crystal & case & theory & remark & binding energy (positive if bound) relative to interstitial F 5.2 Å into the amorphous HfO2 (Fermi level at the CBM of amorphous HfO2) [eV] \\
\hline
oxygen vacancy with incorporated fluorine near the interface between amorphous HfO$_2$ and the amorphous Al$_2$O$_3$ beneath it & 0.1 angstroms inside the Al$_2$O$_3$ (amorphous) from interface 1 & r²SCAN & one site in one model; includes a wider rearrangement of the stack; not checked against measurements & -1.15 \\